Simulation summary

We ran GGA-PBEsol on Pt2B (space group P63/mmc) (+0.75% biaxial strain in the (0001) plane) and found that its calculated band gap is 0.00 eV.